Calculated properties

| Compound | System | Theory | Remark | Shortest Mg-Mo distance from the solute [Å] | Shortest Mg-Ta distance from the solute [Å] | Bader charge of the Mg solute [e] | Voronoi volume of the Mg solute [Å³] |
|---|---|---|---|---|---|---|---|
| interfacial Mg in the Mo(110)/Ta-TaN(0001) coincidence interface (Ta-terminated TaN, WC structure type) | most energetically favourable site, 1 impurity atom per 1.05 nm², cell matching 15:14, misorientation 0.4°, strain on TaN 1.4%/-0.7% | DFT-r2SCAN | an idealized interface, with no sites tried inside the TaN | 2.73 | 2.78 | 1.55 | 16.8 |